Simulation summary

Formula & Space group & Case & Theory & Remark & Result \\
\hline
Pr12AlGe8Si3 & Amm2 & - & DFT-r2SCAN & - & density 6.40 g/cm^3; energy relative to the most stable decomposition products 21 meV atom⁻¹; D(E$_{F}$) 0.50 per eV per atom \\
Cd$_{7}$GaP$_{16}$ & #1 & - & r²SCANh & - & enthalpy of formation -0.18 eV per atom \\
(11$\bar{2}$6) Cr$_{3}$VO$_{6}$ surface & #148 & - & r²SCAN+U & - & surface formation energy 1.93 J m-2 \\
Rb$_{2}$Sr$_{2}$Ca$_{5}$ & #63 & - & r²SCAN+rVV10 & - & enthalpy of formation 0.03 eV per atom \\
Bi$_{2}$Ge$_{3}$O$_{9}$ & #176 & - & DFT-r2SCAN & - & magnetic moment 0.00 μ_B/atom \\
TaNb$_{5}$C$_{6}$ & #12 & - & DFT-r2SCAN & - & volume per atom 11.2 Å³ per atom \\
(20$\bar{2}$1) GeSi$_{2}$O$_{6}$ surface & #145 & - & DFT-r2SCAN & may be polar & surface formation energy 1.73 J m-2 \\
Mg3Sc6Hf2Te16 & R3m & - & r²SCAN+rVV10 & - & calculated bandgap energy 0.60 eV \\
Ga$_{5}$Al$_{3}$GeO$_{14}$ & #146 & - & DFT-r2SCAN & - & density 5.25 g/cm^3; energy relative to the most stable decomposition products 50 meV atom⁻¹; crystal binding energy relative to isolated atoms 5.39 eV per atom \\
GaZr$_{4}$N$_{3}$ & #194 & - & DFT-r2SCAN & - & volume per atom 14.1 Å³ per atom \\
(10$\bar{1}$0) ordered BeSe$_{0.375}$S$_{0.625}$ surface & #156 & - & DFT-r2SCAN & - & surface formation energy 0.54 J m-2 \\
(10$\bar{1}$0) TiTa$_{4}$Re$_{4}$Os surface & #166 & - & DFT-r2SCAN & - & surface formation energy 3.61 J m-2 \\
(60$\bar{1}$) Tl$_{3}$CdICl$_{4}$ surface & #12 & - & r²SCAN+rVV10 & perhaps lowered by a distortion & surface formation energy 0.23 J m-2 \\
zinc metagermanate & #15 & - & DFT-HSE06 & - & magnetic moment 0.00 μ_B/atom \\
(021) Sc$_{3}$BO$_{6}$ surface & #62 & - & DFT-r2SCAN & - & ionisation energy 7.08 eV \\
Pb$_{3}$O$_{2}$(OH)$_{2}$ & #82 & - & DFT-r2SCAN & - & separation ΔE between the top valence band and the next lower band at the hole band edge 0.00 eV \\
(110) Ba$_{3}$NTe surface & #63 & - & DFT-PBEsol & - & work function φ 2.27 eV \\
(11$\bar{2}$0) AlSiNTe$_{2}$ surface & #156 & - & r²SCAN+rVV10 & - & ionisation energy 5.51 eV \\
CuGaGeTe$_{4}$ & #82 & - & r²SCAN+rVV10 & - & volume per atom 29.3 Å³ per atom \\
(10$\bar{1}$1) Pd$_{2}$HfGa surface & #194 & - & DFT-PBEsol & - & surface formation energy 1.93 J m-2 \\
AgCu$_{2}$PtO$_{4}$ & #58 & - & DFT-r2SCAN & - & bulk elastic modulus 152 GPa \\
KHf$_{3}$O$_{2}$N$_{2}$ & #166 & - & r²SCAN+rVV10 & - & density 10.44 g/cm^3; energy relative to the most stable decomposition products 113 meV atom⁻¹; crystal binding energy relative to isolated atoms 6.87 eV per atom; D(E$_{F}$) 0.29 per eV per atom \\
Sr$_{2}$LaTaO$_{6}$ & #7 & - & DFT-r2SCAN & - & magnetic moment 0.00 μ_B/atom \\
La$_{8}$Bi$_{7}$IO$_{32}$ & #1 & nonmagnetic calculation & DFT-r2SCAN & - & volume per atom 14.9 Å³ per atom \\
Ta$_{3}$W$_{2}$Ni$_{4}$ & #166 & - & DFT-r2SCAN & - & rms group velocity of electrons at the Fermi energy 1.74 10⁵ m/s; plasma energy along the a direction 1.98 eV; Drude plasma frequency for E ∥ b 1.98 eV; Drude plasma frequency for E ∥ c 2.50 eV \\
Pb$_{8}$Zr$_{7}$TcO$_{23}$F & #1 & - & DFT-r2SCAN & - & density 7.99 g/cm^3; crystal binding energy relative to isolated atoms 5.91 eV per atom \\
CuPt$_{3}$Sn$_{4}$Te$_{4}$ & #1 & - & rev-vdW-DF2 & - & density 9.61 g/cm^3; energy relative to the most stable decomposition products 49 meV atom⁻¹; D(E$_{F}$) 0.32 per eV per atom \\
PbSnS$_{2}$ & #8 & - & vdW-DF3-opt2 & - & magnetic moment 0.00 μ_B/atom \\
(100) ZnIr$_{2}$S$_{4}$ surface & #227 & alt. termination & DFT-r2SCAN & may be polar & surface formation energy 1.22 J m-2 \\
Pt4Ga3Ge5 & P-43m & (221) surface & DFT-r2SCAN & - & surface formation energy 0.96 J m-2 \\
AgZn6AlTe2S6 & Cm & - & DFT-r2SCAN & - & enthalpy of formation -0.79 eV per atom \\
Y2BeO4 & Pnma & - & DFT-HSE06 & - & calculated direct gap E$_{g}$^dir 5.76 eV \\